First-principles data

Compound, Symmetry, Case, Functional, Result
Ga2GeO5, Cmcm, "temperature: 300, carriers: electrons, doping: 19", r2SCAN, "ratio of the best axis's peak power factor with electrons at 300 K by AMSET to the worst axis's at that doping 1.0; peak figure of merit with electrons at 300 K for an assumed lattice 0.08; electrons' deformation potential 10.2 eV; electronic permittivity, as AMSET was given it 3.7; static permittivity, as AMSET was given it 18.6; polar phonon's effective energy 63 meV"
β-NaGaO2, -, "temperature: 300, carriers: electrons, doping: 19", r2SCAN, "ratio of the best axis's peak power factor with electrons at 300 K by AMSET to the worst axis's at that doping 1.1; peak figure of merit with electrons at 300 K for an assumed lattice 0.08; electrons' deformation potential 2.2 eV; electronic permittivity, as AMSET was given it 2.9; static permittivity, as AMSET was given it 6.2; polar phonon's effective energy 62 meV"
BaSr4Au2O8, I4/mmm, "temperature: 300, carriers: electrons, doping: 19", r2SCAN, "ratio of the best axis's peak power factor with electrons at 300 K by AMSET to the worst axis's at that doping 3.0; peak figure of merit with electrons at 300 K for an assumed lattice 0.11; electrons' deformation potential 1.3 eV; electronic permittivity, as AMSET was given it 4.4; static permittivity, as AMSET was given it 13.1; polar phonon's effective energy 39 meV"
Ca4Al6O13, I-43m, "temperature: 300, carriers: electrons, doping: 19", r2SCAN, "ratio of the best axis's peak power factor with electrons at 300 K by AMSET to the worst axis's at that doping 1.0; peak figure of merit with electrons at 300 K for an assumed lattice 0.08; electrons' deformation potential 0.9 eV; electronic permittivity, as AMSET was given it 2.6; static permittivity, as AMSET was given it 6.4; polar phonon's effective energy 50 meV"
Ag2GaBSe4, I-4, "temperature: 300, carriers: electrons, doping: 19", r2SCAN, "ratio of the best axis's peak power factor with electrons at 300 K by AMSET to the worst axis's at that doping 1.0; peak figure of merit with electrons at 300 K for an assumed lattice 0.17; electrons' deformation potential 6.5 eV; electronic permittivity, as AMSET was given it 8.0; static permittivity, as AMSET was given it 10.7; polar phonon's effective energy 22 meV"
Ag2CdSiS4, I-42m, "temperature: 300, carriers: electrons, doping: 19", r2SCAN, "ratio of the best axis's peak power factor with electrons at 300 K by AMSET to the worst axis's at that doping 1.2; peak figure of merit with electrons at 300 K for an assumed lattice 0.13; electrons' deformation potential 5.2 eV; electronic permittivity, as AMSET was given it 5.9; static permittivity, as AMSET was given it 8.9"